Relaxed structures from a DFT study of Be on B's site next to a vacancy of N in BN (F-43m)

They can include metastable forms, forms that only their symmetry keeps from distorting, and reference structures, such as a clean host or a free molecule. Many lattices were held, and may come from another functional. Learned potentials proposed many of the starting structures, and made any amorphous part.

A supercell with the defect (107 B, 1 Be and 107 N atoms, charge +1, net moment 1 μB), relaxed in HSE06:
215
Lattice="0 10.8294 0 -10.8294 0 0 0 0 10.8294" pbc="T T T"
B -9.02 1.809 0.015
B -5.418 1.805 0
B -7.218 3.611 0.002
B -9.025 5.412 0
B -0.005 7.21 0.004
B -3.619 10.825 0.004
N -6.317 0.903 0.904
N -2.701 0.894 0.904
N -8.113 2.716 0.907
N -4.514 2.709 0.904
N -0.902 2.708 0.902
N -9.927 4.513 0.904
N -6.314 4.515 0.904
N -2.708 4.514 0.902
N -8.12 6.316 0.904
N -4.511 6.318 0.901
N -0.902 6.316 0.902
N -9.935 8.128 0.904
N -6.316 8.121 0.902
N -2.697 8.133 0.897
N -8.121 9.927 0.902
N -4.513 9.927 0.902
N -9.89 0.939 0.963
B -9.012 0.019 1.802
B -5.422 0.003 1.806
B -10.811 1.818 1.802
B -7.218 1.809 1.809
B -3.63 1.826 1.818
B -9.021 3.612 1.809
B -5.417 3.614 1.808
B -1.802 3.612 1.802
B -10.826 5.407 1.806
B -7.215 5.412 1.808
B -3.608 5.415 1.803
B -9.003 7.2 1.818
B -5.415 7.221 1.803
B -1.797 7.21 1.797
B -7.218 9.028 1.802
B -3.619 9.032 1.797
B -1.934 0.135 1.934
B -10.693 8.895 1.935
N -8.112 0.901 2.72
N -4.516 0.906 2.711
N -0.905 0.895 2.701
N -9.928 2.717 2.72
N -6.316 2.71 2.711
N -2.71 2.711 2.71
N -8.119 4.514 2.711
N -4.511 4.516 2.707
N -0.902 4.513 2.708
N -9.923 6.314 2.711
N -6.313 6.319 2.707
N -2.702 6.325 2.702
N -8.118 8.119 2.71
N -4.505 8.127 2.702
N -0.897 8.132 2.697
N -9.934 9.925 2.701
N -6.316 9.927 2.708
N -2.697 9.932 2.697
B -7.215 0.004 3.614
B -3.631 0.017 3.63
B -9.022 1.807 3.613
B -5.421 1.812 3.616
B -1.818 1.826 3.63
B -10.826 3.614 3.614
B -7.219 3.61 3.614
B -3.614 3.618 3.614
B -9.018 5.408 3.617
B -5.413 5.416 3.611
B -1.803 5.415 3.608
B -10.812 7.199 3.631
B -7.212 7.215 3.614
B -3.607 7.223 3.607
B -9.003 9.011 3.63
B -5.415 9.026 3.608
B -1.797 9.032 3.619
B -0.005 10.825 3.619
N -9.931 0.898 4.508
N -6.316 0.903 4.516
N -2.711 0.906 4.516
N -8.122 2.707 4.516
N -4.514 2.711 4.514
N -0.904 2.709 4.513
N -9.927 4.513 4.516
N -6.316 4.513 4.513
N -2.707 4.516 4.51
N -8.119 6.316 4.514
N -4.509 6.321 4.509
N -0.901 6.318 4.511
N -9.923 8.118 4.516
N -6.313 8.122 4.51
N -2.702 8.127 4.505
N -8.12 9.925 4.513
N -4.511 9.928 4.511
N -0.903 9.927 4.514
B -9.025 -0.001 5.418
B -5.418 0.003 5.418
B -1.806 0.003 5.422
B -7.221 1.806 5.418
B -3.617 1.812 5.421
B -0.001 1.805 5.418
B -9.024 3.608 5.418
B -5.417 3.612 5.417
B -1.808 3.614 5.417
B -10.826 5.412 5.418
B -7.218 5.412 5.417
B -3.611 5.416 5.413
B -9.018 7.213 5.421
B -5.413 7.219 5.413
B -1.803 7.221 5.415
B -10.827 9.024 5.422
B -7.215 9.021 5.417
B -3.608 9.026 5.415
N -8.124 0.9 6.317
N -4.516 0.903 6.316
N -0.905 0.903 6.316
N -9.929 2.706 6.317
N -6.319 2.707 6.319
N -2.711 2.71 6.316
N -8.122 4.51 6.319
N -4.513 4.513 6.316
N -0.904 4.515 6.314
N -9.927 6.313 6.316
N -6.316 6.316 6.316
N -2.707 6.319 6.313
N -8.119 8.118 6.316
N -4.511 8.122 6.313
N -0.902 8.122 6.316
N -9.927 9.925 6.316
N -6.314 9.926 6.314
N -2.708 9.927 6.316
B -10.828 0.001 7.221
B -3.614 0.004 7.215
B -9.027 1.802 7.223
B -5.419 1.806 7.221
B -1.809 1.809 7.218
B -7.222 3.607 7.222
B -3.614 3.61 7.218
B -0.002 3.611 7.218
B -9.024 5.411 7.221
B -5.417 5.412 7.217
B -1.808 5.412 7.215
B -10.826 7.216 7.215
B -7.219 7.216 7.218
B -3.614 7.215 7.212
B -9.021 9.021 7.218
B -5.417 9.021 7.215
B -1.802 9.027 7.217
B -7.218 10.827 7.218
N -9.931 0.899 8.124
N -6.317 0.9 8.123
N -2.72 0.901 8.112
N -8.125 2.705 8.124
N -4.516 2.707 8.122
N -0.907 2.716 8.113
N -9.929 4.512 8.123
N -6.319 4.51 8.122
N -2.711 4.514 8.119
N -8.122 6.314 8.122
N -4.514 6.316 8.118
N -0.904 6.316 8.12
N -9.929 8.11 8.112
N -6.316 8.118 8.119
N -2.71 8.119 8.118
N -8.113 9.922 8.113
N -4.514 9.925 8.12
N -0.902 9.927 8.12
B -5.418 -0.001 9.024
B -1.802 0.019 9.011
B -7.223 1.802 9.027
B -3.613 1.807 9.021
B -0.015 1.809 9.02
B -9.027 3.606 9.027
B -5.419 3.608 9.023
B -1.809 3.612 9.021
B -7.221 5.411 9.024
B -3.617 5.408 9.017
B -0.001 5.412 9.025
B -9.022 7.217 9.021
B -5.421 7.213 9.017
B -1.818 7.2 9.002
B -10.811 9.028 9.011
B -7.218 9.021 9.021
B -3.63 9.011 9.002
B -9.02 10.815 9.02
N -8.124 0.899 9.93
N -4.508 0.898 9.931
N -0.963 0.939 9.889
N -9.931 2.705 9.931
N -6.317 2.706 9.928
N -2.72 2.717 9.928
N -8.124 4.512 9.928
N -4.516 4.513 9.926
N -0.904 4.513 9.926
N -9.931 6.321 9.931
N -6.316 6.313 9.926
N -2.711 6.314 9.923
N -8.112 8.11 9.928
N -4.516 8.118 9.923
N -0.905 8.128 9.934
N -9.89 9.866 9.89
N -6.317 9.925 9.926
N -2.702 9.925 9.934
Be -10.748 0.082 10.747
B -1.936 8.894 10.692
B -7.221 0.001 10.828
B -1.802 1.817 10.81
B -10.828 3.608 10.828
B -3.614 3.614 10.825
B -5.418 5.412 10.826
B -1.806 5.407 10.826
B -7.215 7.216 10.826
B -3.631 7.199 10.812
B -9.012 9.028 10.81
B -5.422 9.024 10.826
